vdW-DF2 predicts that Ca3LaSe4 [Cmmm, No. 65] (remark: doubtful: it includes the strain energy of another functional's geometry) has a formation energy of -2.14 eV/atom.

RPA@r2SCAN predicts that Ni2CuPb [Fm-3m, No. 225] has a formation energy of 0.10 eV/atom.

MACE-MPA-0 (machine-learned potential) predicts that HfPtO4 [I4_1md, No. 109] has a formation energy of -2.13 eV/atom.

RPA@r2SCAN predicts that AgAu2CoIn2 [P3m1, No. 156] has a formation energy of 0.04 eV/atom.

LDA predicts that Ti2Cu7 [Fmmm, No. 69] (remark: doubtful: it includes the strain energy of another functional's geometry) has a formation energy of -0.05 eV/atom.

r2SCAN gives BaSrMg5Hg5 [Pmmm] a formation energy of -0.35 eV/atom.

PET-OMat-S (machine-learned potential) gives Cs2MgZnP2 [P-4m2, No. 115] a formation energy of -0.52 eV/atom.

PBEsol predicts that CuRhSnSe4 [Imma] has a formation energy of -0.40 eV/atom.

PET-MAD-S 1.6+D3(BJ) (machine-learned potential) gives WSSe [P3m1, No. 156] (P3m1 atomic arrangement with 20% mixed pairs) a formation energy of -0.82 eV/atom.

SOGGA11 predicts that B4P3Bi [I-42m] has a formation energy of -0.08 eV/atom.

MS-PBEl predicts that YTa4Mn5 [P4/mmm, No. 123] (remark: doubtful: it includes the strain energy of another functional's geometry) has a formation energy of -0.10 eV/atom.

TM gives AuGaTe2 [I-42d, No. 122] a formation energy of -0.10 eV/atom.

RPA@PBEsol gives Co4Ga [I4/m, No. 87] (FM ordering) (remark: doubtful: it includes the strain energy of another functional's geometry) a formation energy of -0.05 eV/atom.

PET-MAD-S 1.6 (machine-learned potential) gives Nb2VAu2 [I4/mmm] a formation energy of -0.15 eV/atom.

PBEsol predicts that Ti4CrCu3 [P4/mmm, No. 123] has a formation energy of -0.06 eV/atom.

SCAN predicts that Au2CdPbS4 [Pmn21] (remark: doubtful: it includes the strain energy of another functional's geometry) has a formation energy of -0.25 eV/atom.